At the r2SCAN level, Co3Ge2Si (P6/mmm, #191) (remark: doubtful) shows an average DOS within approximately ±0.4 eV of the Fermi level of 0.478 states/eV per atom.
At the BLYP level, Al6Co2Ni3Ru (Pmm2, #25) shows a magnetization M of 0.07 Bohr magnetons per atom.
According to SG4, Mo incorporated on the W sublattice in Cr2NbW (P4/mmm, #123) (substituted fraction x = 1/8) (remark: doubtful: it includes the strain energy of another functional's geometry) has a substitutional energy of 0.08 eV.
At the PBEsol level, a neutral Ge vacancy (site 4 of 10) in CGe10Si (Cm, #8) (supercell size: 36 atoms) shows an average DOS within approximately ±0.4 eV of the Fermi level of 0.230 states/eV per atom.